1. monoclinic HfO$_2$ (#14), Zr–Zr defect pair (Zr$_{Hf}$–Zr$_{Hf}$), μ$_{tot}$(q = 0) = 0 μB, μ$_{tot}$(q = -1) = 1 μB: HISS (remark: such barriers missed their lab check, and real ones can be far lower) classical thermal barrier for electron capture from the 1D configuration-coordinate model, starting charge state 0 0.08 eV
2. Si, F–O defect pair (F$_{i}$–O$_{i}$), spin-polarized, total moment 1 μB at charge state 0 and 0 μB at charge state -1, not the lowest-energy structure but a metastable one at charge state -1: HISS (remark: one charge is never the lowest (negative U); one charge would lose its carrier to a band; such barriers missed their lab check, and real ones can be far lower) classical thermal barrier for electron capture from the 1D configuration-coordinate model, starting charge state 0 0.12 eV, electron capture barrier from Marcus theory (initial charge state 0) 0.11 eV
3. monoclinic Ga$_2$O$_3$, substitutional S on the O site, 3-coordinate O site, mean O–Ga bond length 1.91 Å, spin-only moments 1 μB (charge +1) and 0 μB (charge 0): r²SCAN (remark: one charge is never the lowest (negative U); the host also self-traps holes; from an extrapolated curve; such barriers missed their lab check, and real ones can be far lower) classical barrier to hole trapping by the defect in charge state 0, from configuration-coordinate curves 0.04 eV, Marcus barrier for hole capture in charge state 0 0.05 eV
4. α-Al$_2$O$_3$ (#167), substitutional As on the Al site, μ$_{tot}$(q = 0) = 0 μB, μ$_{tot}$(q = -1) = 1 μB: DD-r2SCAN (remark: from an extrapolated curve; such barriers missed their lab check, and real ones can be far lower) classical thermal barrier for electron capture from the 1D configuration-coordinate model, starting charge state 0 0.01 eV
5. c-In$_2$O$_3$, substitutional C on the O site, μ$_{tot}$(q = +3) = 1 μB, μ$_{tot}$(q = +2) = 0 μB: DD-r2SCAN (remark: it has rearranged away from the named sites; a lower state was found; one charge is never the lowest (negative U); the host also self-traps holes; such barriers missed their lab check, and real ones can be far lower) classical barrier to hole trapping by the defect in charge state +2, from configuration-coordinate curves 0.49 eV
6. monoclinic ZrO$_2$ (#14), substitutional Ag on the Zr site, μ$_{tot}$(q = -1) = 0 μB, μ$_{tot}$(q = -2) = 1 μB: HSE06 (remark: such barriers missed their lab check, and real ones can be far lower) classical thermal barrier for electron capture from the 1D configuration-coordinate model, starting charge state -1 0.93 eV, electron capture barrier from Marcus theory (initial charge state -1) 0.89 eV
7. GaN, Zn–vacancy defect pair (Zn$_{Ga}$–V$_{Ga}$), spin-polarized, total moment 2 μB at charge state -2 and 1 μB at charge state -3, not the lowest-energy structure but a metastable one at charge state -3: DD-r2SCAN (remark: the pair isn't bound at some charges; from an extrapolated curve; such barriers missed their lab check, and real ones can be far lower) classical barrier to hole trapping by the defect in charge state -3, from configuration-coordinate curves 1.89 eV